At the HSE06+D3(BJ) level, MoWAsPBr₂ (P3m1, #156) (SL with (m, n) = (1, 1)) shows a calculated bandgap energy of 0.78 eV.
At the rVV10 level, Ni₂Co₂ZrMg (P-4m2, #115) (SL with (m, n) = (2, 2)) shows an average volume per atom of 13.6 Å3/atom.
At the GAM level, Fe2Pd3Au (Cmmm) shows a DOS near EF (about ±0.4 eV) of 0.826 states/eV per atom, a near-EF spin polarization of -67.89 % and a highest spin magnetic moment among all atomic sites of 3.223 Bohr magnetons.
According to DFT (r2SCAN), AgCuPd₄La₄ (Pmma, #51) (SL with (m, n) = (2, 2)) has an average volume per atom of 23.9 Å3/atom.
According to PET-MAD-S 1.6 (machine-learned potential), Ga₃AgAsPSe₂ (Pmm2, #25) (SL with (m, n) = (1, 1)) has a modulus of rigidity (Hill average) of 27.33 GPa, an aggregate Young's modulus Y (VRH) of 71.32 GPa, a max. Γ phonon freq. (computed cell) of 354.8 cm-1, a Poisson's ratio from the Hill-averaged bulk and shear moduli of 0.305, an aggregate compressional wave velocity VP of 4.324 km/s and a transverse acoustic velocity vT in polycrystalline form of 2.292 km/s.
According to DFT (LDA), ZnRbP (P6₃/mmc, #194) has an average volume per atom of 24.4 Å3/atom.
At the r2SCAN+rVV10 level, NiPtO4 (P-3m1) (3 + 3 superlattice) shows a heat of formation of -0.66 eV atom⁻¹.
According to DFT (r2SCAN), CuCaBaLiO₄ (Pmmm, #47) (SL with (m, n) = (1, 1)) (remark: doubtful: two programs disagree under PBEsol) has a calculated bandgap energy of 0.60 eV.
At the DFT (r2SCAN) level, W₆MoNb (Pmmn, #59) (SL with (m, n) = (2, 2)) shows an average volume per atom of 16.1 Å3/atom.
At the DFT (LDA) level, cubic AlLaO₃ (Pm-3m, #221) (remark: doubtful) shows an orientationally averaged effective hole mass (harmonic average) of 0.894 m_0.
According to DFT (LDA), Hg5ZnSe2Te4 (P3m1) (remark: doubtful: it includes the strain energy of another functional's geometry) has a heat of formation of -0.16 eV atom⁻¹.
According to BEEF-vdW, NbTaBa₂O₆ (Pmma, #51) (SL with (m, n) = (2, 2)) has a heat of formation of -2.94 eV atom⁻¹.
At the DFT-PBEsol level, Pt2AgGa (P4/mmm) shows a heat of formation of -0.40 eV atom⁻¹.
According to GLLB-SC, a two-dimensional structure of ZnPbSeTe (bilayer, one layer rotated by 180°, Se at the hollow site) has a calculated bandgap energy of 1.56 eV.
According to HISS, Pd3Cu2 (R-3m) has an average volume per atom of 13.9 Å3/atom.
At the PBEsol+D3(BJ) level, a two-dimensional structure of GaTeSiAs (bilayer, parallel stacking, Te over Te) shows an interlayer binding energy of the bilayer of 0.548 J/m^2.